{"compound": "Si vacancy with added H near the interface of SiO2 on the polar faces of 4H-SiC", "system": "3.2 Å into the 4H-SiC from interface 1, the Si face, (0001), of 4H-SiC against SiO2", "method": "r²SCAN", "remark": "one site in one model; one charge is only metastable; the defect moves or rebonds away from this site; the same calculation in HSE06 missed its lab check", "Fermi level above the 4H-SiC VBM at which charge states +2 and +1 have equal formation energy [eV]": -0.31}